compound, space group, theory, remark, E_f [eV per atom]
TaMoZnPt, Pmmm, MACE-MPA-0 (machine-learned potential), -, -0.28
N1 Ni1 Sr2 Zn1, "P4/mmm, no. 123", DFT (LDA), -, -0.53
S1 Sc1 Ti1, "P4/nmm, no. 129", DFT-r2SCAN, -, -1.38
Al2 C1 S1, "P-4m2, no. 115", PET-OMAD-S+D3(BJ) (machine-learned potential), -, -0.56
Pt1 S4 Se2 Te2 Zr3, "P1, no. 1", rev-vdW-DF2, -, -1.15
Bi4 Ge1 Hg2 Si1, "I-4, no. 82", AM05, -, 0.22
Al1 Cu2 In1 O16 W4, "C2, no. 5", DFT (LDA), doubtful: it includes the strain energy of another functional's geometry, -2.27
Fe1 Ir3, "P63/mmc, no. 194", DFT-HSE06, not the ground state, -0.12
TaNb2Si3C6, P3m1, PET-MAD-S 1.6 (machine-learned potential), -, -0.07
Pt2RhAl, P4/mmm, MACE-MPA-0 (machine-learned potential), -, -0.64
Pb6 S2 Se3 Te1, "P2/m, no. 10", MACE-MPA-0 (machine-learned potential), -, -0.53
Au1 Ge1 La2, "Fm-3m, no. 225", DFT (LDA), -, -0.75